DFT results

Compound & System & Functional & Remark & ²H quadrupole coupling constant C_Q [MHz] & EFG asymmetry parameter η \\
\hline
a-In-Ga-O (cation ratio In:Ga = 1:1) & H atom (of a hydroxyl; nearest O at 0.974 and 2.43 Å; its O has Ga at 1.92 Å (which has 4 O), In at 2.17 Å (5 O)) at interstitial H (charge -1; as a hydroxyl; nearest metals Ga at 2.4 Å, In at 2.7 Å, In at 2.8 Å, Ga at 3.0 Å and Ga at 3.1 Å) & LAK on r2SCAN geometries & such values missed their lab check, which had only other elements; a learned potential made the glass; it may ionize in a larger cell; metals trap two of the electrons, and in HSE06 such forms are almost never as stable as charge +1 & 0.277 & 0.07 \\
a-In–Ga–Zn–O with cation ratio In:Ga:Zn = 3:1:1 & H atom (neighbours Ga at 1.58 Å (which has 4 O); nearest O at 2.61 and 2.63 Å) at an O vacancy holding one H (charge +1; as H on metal; the missing O was bonded to 1 In and 2 Ga; nearest metals Ga at 1.9 Å, Ga at 2.2 Å, In at 2.8 Å, In at 3.4 Å and In at 3.5 Å) & DFT-r2SCAN & such values missed their lab check, which had only other elements; a learned potential made the glass & 0.071 & 0.17 \\
a-In–Ga–Zn–O with cation ratio In:Ga:Zn = 2:1:3 & H atom (neighbours Zn at 1.64 Å (which has 3 O), Zn at 1.68 Å (3 O); nearest O at 2.86 and 2.89 Å) at an O vacancy holding two H (charge 0; as two H on metals; the missing O was bonded to 1 Ga and 3 Zn; nearest metals Zn at 1.9 Å, Zn at 2.0 Å, Zn at 2.5 Å, Ga at 3.2 Å and Zn at 3.3 Å) & HSE06 on r2SCAN geometries & such values missed their lab check, which had only other elements; a learned potential made the glass & 0.056 & 0.73 \\
a-In-Ga-O (cation ratio In:Ga = 1:5) & H atom (of a hydroxyl; nearest O at 0.981 and 1.86 Å; its O has Ga at 2.00 Å (which has 5 O), In at 2.23 Å (6 O), Ga at 2.26 Å (6 O)) at interstitial H (charge +1; as a hydroxyl; nearest metals Ga at 2.4 Å, Ga at 2.6 Å, Ga at 2.7 Å, In at 2.8 Å and In at 2.9 Å) & DFT-r2SCAN & such values missed their lab check, which had only other elements; a learned potential made the glass & 0.242 & 0.04 \\